At the ωB97X-D3(BJ) level, gaseous CuCp(NCMe)⁻ (doublet, rearranged, anion of: (acetonitrile)(cyclopentadienyl)copper) shows a Hirshfeld atomic spin population of copper of 0.10.